DFT (r2SCAN) gives Ge2Ir2Sr (space group I4/mmm, No. 139) a g(E_F) of 0.23 per eV per atom.

r²SCAN shifted to the HSE06 gap gives 1M-C6CoK3N6 a n (E ∥ b, λ = 589 nm) of 1.60, an index of refraction at 33° to the a-axis for a wavelength of 589 nm of 1.61 and a refractive index at 589 nm at 50° to the c axis of 1.62.

DFT (r2SCAN) predicts that As4HfLa2Sc (space group P2/m, No. 10) has a single-crystal elastic constant C46 of 21.9 GPa.

DFT (r2SCAN) predicts that B6Co21Mn2 (space group Fm-3m, No. 225) has a zz component of the Mn electric-field-gradient tensor in its principal axis system of 0.00 ×10²¹ V/m², a zz component of the B electric-field-gradient tensor in its principal axis system of 0.30 ×10²¹ V/m², a (V_xx − V_yy)/V_zz at the B site of 0.00, an absolute value of the nuclear quadrupole coupling constant of boron of 0.293 MHz and a highest nuclear quadrupole resonance frequency of boron of 0.146 MHz.

DFT (r2SCAN) predicts that Ga2MnZr6 (space group P-62m, No. 189) has a volume of 20.2 Å³/atom.

hybrid DFT (HSE06) predicts that Pb2Ir2O7 (space group Fd-3m) has a calculated smallest direct band-gap energy E_g,dir of 0.79 eV, a calculated SOC-corrected band gap of 0.37 eV and a calculated direct gap E_g,dir with spin-orbit coupling included of 0.60 eV.

DFT (r2SCAN) predicts that CaRh2P2 (space group P3221) has an energy above the convex hull of 0.0 meV per atom, a cohesive energy (E_coh) of 5.05 eV atom⁻¹ and a density ρ of 5.80 g/cc.

DFT (r2SCAN) predicts that Eu3Al2Ge4 (space group C2/m) has a partial DOS of Eu 5d states at E_F per eV and Eu atom of 0.16, a partial DOS of Eu 4f states at E_F per eV and Eu atom of 0.48, a partial DOS of Al 3p states at E_F per eV and Al atom of 0.031, a partial DOS of Ge 4s states at E_F per eV and Ge atom of 0.007 and a partial DOS of Ge 4p states at E_F per eV and Ge atom of 0.087.

DFT (r2SCAN) predicts that Ca3N6Nb2Ta (space group C2/m, No. 12) has a g(E_F) of 0.38 per eV per atom.

DFT (r2SCAN) gives Pd2Ge (space group Pnma) a zz component of the Ge electric-field-gradient tensor in its principal axis system of -4.13 ×10²¹ V/m², a (V_xx − V_yy)/V_zz at the Ge site of 0.22, an absolute value of the nuclear quadrupole coupling constant of germanium of 19.6 MHz and a highest nuclear quadrupole resonance frequency of germanium of 3.25 MHz.

r²SCAN+rVV10 predicts that Bi3Mg7N2 (space group Cmmm, No. 65) has a real part of the dielectric constant at a wavelength of 633 nm of 11 and an imaginary part of the dielectric constant at a wavelength of 633 nm of 5.1.

DFT (r2SCAN) gives PdGe14Si17 (space group Pm) a g(E_F) of 0.092 per eV per atom.

DFT (r2SCAN) predicts that Cr2Ni3Rh3 (space group Pmmm) has a reflectivity for light of wavelength 450 nm of 71 %, a reflectivity for light of wavelength 550 nm of 70 %, a reflectivity for light of wavelength 633 nm of 67 % and a reflectivity for light of wavelength 650 nm of 66 %.

r²SCAN+rVV10 predicts that IOTh (space group R-3m, No. 166) has an occupation n_5p per I atom of 5.2 and a mean energy of the filled iodine 5p states measured from the valence band edge of -4.19 eV.

DFT (r2SCAN) predicts that GaRu5Sc6 (space group Immm, No. 71) has a single-crystal elastic constant C44 of 59.2 GPa, a single-crystal elastic constant C55 of 76.5 GPa and a single-crystal elastic constant C66 of 59.3 GPa.

r²SCAN+rVV10 predicts that H6N2Se4Zn (space group P2_1, No. 4) has a mean Bader charge on zinc atoms of 0.99 e, a mean Bader charge on nitrogen atoms of -1.19 e, a mean Bader charge on hydrogen atoms of 0.42 e and a mean Bader charge on selenium atoms of -0.28 e.